## amorphous InGaZnO4 of low density (4.75 g/cm³), Ga atom (bonded to 5 O at 1.85 to 2.02 Å), defect-free, quenched sample 6
HSE06 on r2SCAN geometries results
remark: such values missed their lab check; a learned potential made the glass
⁷¹Ga quadrupolar coupling constant C_Q: -10.8 MHz

## SiO2 (amorphous, dried, strained and exposed Si, free OH: 1.4/nm²), C atom (bonded to H and 2 C; one of 3 alike) of intact adsorbed pyridine, adsorption density 0.69 nm⁻²
HSE06 ΔSCF on r2SCAN+rVV10 geometries results
remark: its lab check passed, but had no case like this; one small patch, and a learned potential made the glass; the surface is metastable, as it has a lower form; less sure, as electrons probably drifted into a level that the hole pulls down
E_B(C 1s) (adsorbate-free surface E_vac = 0, calibrated to one experimental line): 292.07 eV

## Ru(0001) (clean), band of the wag of NH2 bonded to N and Ru (one mode per cell) at the reacting site after the step N2H4 → NHNH2* + H* (N2H4 dissociates at a bond to H), cell area 1.0 nm²
rev-vdW-DF2 results
remark: not checked against measurements; the product may have lower forms
out-of-plane IR intensity per cell: 22 km/mol

## diamond cubic elemental silicon, defect pair of substitutional C and Co in an interstitial position (C_Si–Co_i), charge 0, spin 1/2, about C2v symmetry, nucleus: Co with 9 Si at 2.34 to 2.66 Å, part of the defect and with the most spin
HSE06 results
remark: transition-metal guests' couplings missed their lab check; the orbital term is left out, and may be large
⁵⁹Co principal hyperfine coupling constant (smallest in magnitude): -85.8 MHz
⁵⁹Co principal A value (middle by magnitude): -99.7 MHz
principal value of A(⁵⁹Co) with the largest absolute value: -492 MHz
core-polarisation part of A_iso(⁵⁹Co): -292 MHz